Within r²SCAN+rVV10, the BiAg₂Li₄Sb(201) surface (P-4m2) is found to have a surface energy σ of 0.65 J m⁻². Within AMSET without the carriers' screening of phonons (r²SCAN's bands fitted to HSE06's, with spin-orbit coupling), Rb2Na2Sn2Sb2BrCl (R3m) is found to have a thermoelectric power from AMSET for 10¹⁹ electrons/cm³ at 600 K of -413 μV K⁻¹ and an intrinsic electron–polar-phonon scattering rate at 600 K of 129.8 per ps. Within r²SCAN, Na5Ge3 (P63/mcm) is found to have an atomic volume of 24.6 A^3/atom. Within r²SCAN, WInCsO₄BrCl (C2/m) (temperature: 300) is found to have a largest principal value of the r2SCAN BTE lattice thermal conductivity tensor at room temperature of 0.92 W m⁻¹ K⁻¹, an average lattice thermal conductivity κ_L at room temperature without isotope scattering (Boltzmann transport equation, r2SCAN) of 0.72 W m⁻¹ K⁻¹, a four-phonon contribution to the total scattering rate of heat-carrying phonons at room temperature (BTE, r2SCAN) of 27.7 %, a r2SCAN BTE mean free path Λ_50 at 50% thermal conductivity accumulation at room temperature of 2.5 nm, a lattice thermal conductivity κ_a at room temperature from r2SCAN BTE calculations of 0.91 W m⁻¹ K⁻¹ and a BTE-calculated b-direction phonon thermal conductivity κ_ph at room temperature in r2SCAN of 0.88 W m⁻¹ K⁻¹. Within r²SCAN, TiO₂ (C2/m) (temperature: 300) is found to have a largest principal value of the r2SCAN BTE lattice thermal conductivity tensor at room temperature of 9.93 W m⁻¹ K⁻¹, an average lattice thermal conductivity κ_L at room temperature without isotope scattering (Boltzmann transport equation, r2SCAN) of 7.08 W m⁻¹ K⁻¹, a four-phonon contribution to the total scattering rate of heat-carrying phonons at room temperature (BTE, r2SCAN) of 7.6 %, a r2SCAN BTE mean free path Λ_50 at 50% thermal conductivity accumulation at room temperature of 50.6 nm, a lattice thermal conductivity κ_a at room temperature from r2SCAN BTE calculations of 3.71 W m⁻¹ K⁻¹ and a BTE-calculated b-direction phonon thermal conductivity κ_ph at room temperature in r2SCAN of 9.93 W m⁻¹ K⁻¹. As measured, TiO2 (phase not stated) has a thermal conductivity of 7.11 W/(m K) (in the basal plane, 340 K). Ag₄Ba₄Li₂K₂Po₃Te₉ (Pmm2) was studied in r²SCAN+rVV10, where its formation energy ΔE_cp relative to the most competing phases equals 0 meV atom⁻¹ and its electronic DOS g(E_F) equals 0.11 per eV per atom. CaTiNiPtBi2 (I212121) (temperature: 300) was studied in Boltzmann equation in PET-MAD, on a structure that the potential relaxed and DFT didn't, where its Tr(κ_L)/3 at room temperature (BTE, ML interatomic potential) equals 2.24 W m⁻¹ K⁻¹, its largest principal value of the lattice thermal conductivity tensor at room temperature (machine learning interatomic potential, phonon BTE) equals 2.35 W m⁻¹ K⁻¹, its MLIP-BTE phonon thermal conductivity at room temperature, minimised over all directions equals 2.06 W m⁻¹ K⁻¹, its anisotropy factor κ_lat(max)/κ_lat(min) at room temperature from the BTE with MLIP force constants equals 1.14, its Tr(κ_L)/3 of the isotope-pure crystal at room temperature from the phonon Boltzmann equation with an ML interatomic potential equals 2.25 W m⁻¹ K⁻¹ and its average phonon broadening relative to mode frequency at room temperature from the BTE with a machine-learning force field equals 1.10 %. MgCa₃C₄O₁₂ (P2₁) (temperature: 300) was studied in Boltzmann equation in PET-MAD, on a structure that the potential relaxed and DFT didn't, where its off-diagonal share of the lattice thermal conductivity at room temperature in an MLIP-based BTE calculation equals 42.00 %, its four-phonon scattering fraction for heat-carrying phonons at room temperature (BTE, MLIP) equals 25.0 %, its phonon mean-free-path at a normalised accumulated thermal conductivity of 0.5 at room temperature (Peierls–Boltzmann equation, ML interatomic potential) equals 4.4 nm, its phonon thermal conductivity along a at room temperature from the BTE with MLIP force constants equals 1.40 W m⁻¹ K⁻¹, its lattice thermal conductivity along the b axis at room temperature from the Boltzmann transport equation with a machine-learning potential equals 1.65 W m⁻¹ K⁻¹ and its MLIP-based BTE lattice thermal conductivity along c at room temperature equals 2.20 W m⁻¹ K⁻¹. Within a model fitted to full electron-phonon transport (PBEsol, on bands fitted to HSE06's), BeP2 (Pna21) (carriers: electrons) is found to have a maximum n-type power factor of 51 μW/(cm K²). Within HSE06, Ag2PdO3 (Imma) is found to have a calculated smallest direct gap of 0.92 eV. Be₄Sc₂C₅ (C2/m) was studied in r²SCAN, where its mass per unit volume equals 3.05 g/cm³, its formation energy ΔE_cp relative to the most competing phases equals 102 meV atom⁻¹, its cohesive energy per atom equals 5.88 eV atom⁻¹ and its electronic DOS g(E_F) equals 0.02 per eV per atom. BeZnS₂ (I-42d) was studied in r²SCAN, where its mass per unit volume equals 3.42 g/cm³, its formation energy ΔE_cp relative to the most competing phases equals 13 meV atom⁻¹ and its cohesive energy per atom equals 3.88 eV atom⁻¹.